Formula & Symmetry & Case & Functional & Result \\
\hline
brannerite-type thorium titanate & - & temperature: 300, mass of: Ti, mass: 118.7 & Boltzmann equation in the hybrid HSE06, with Ti's mass set to 118.7 & mean relative phonon linewidth at 300 K (BTE, HSE06, one element's mass changed) 8.53 % \\
VO & Pmmn & temperature: 300, mass of: O, mass: 51.0 & Boltzmann equation in the hybrid HSE06, with O's mass set to 51 & mean relative phonon linewidth at 300 K (BTE, HSE06, one element's mass changed) 0.39 %; relative coherence contribution to the lattice thermal conductivity at 300 K (BTE, HSE06, mass of one element modified) 0.28 %; four-phonon scattering fraction for heat-carrying phonons at 300 K (BTE, HSE06, one element's mass changed) 14.7 %; MFP above which phonons carry half of the heat at 300 K (HSE06 Boltzmann transport, mass of one element altered) 36.0 nm \\
Eu1 Gd2 Te4 & #10 & temperature: 300, mass of: Eu, mass: 40.1 & Boltzmann equation in the hybrid HSE06, with Eu's mass set to 40.1 & mean relative phonon linewidth at 300 K (BTE, HSE06, one element's mass changed) 1.40 %; relative coherence contribution to the lattice thermal conductivity at 300 K (BTE, HSE06, mass of one element modified) 3.10 %; four-phonon scattering fraction for heat-carrying phonons at 300 K (BTE, HSE06, one element's mass changed) 8.3 %; MFP above which phonons carry half of the heat at 300 K (HSE06 Boltzmann transport, mass of one element altered) 22.7 nm \\